1. CoRuSb6 in C2/m: r²SCAN 5p orbital population per Sb atom (occupied states) 3.2, Sb 5p-band center vs. EF (occupied states) -2.72 eV
2. Ca2NpS4 in Pbam: r²SCAN 6d orbital population per Np atom (occupied states) 2.3, 5f orbital population per Np atom (occupied states) 3.9, occupied Np 5f band centre relative to the VBM -0.97 eV, 3p orbital population per S atom (occupied states) 4.9, occupied S 3p band centre relative to the VBM -2.35 eV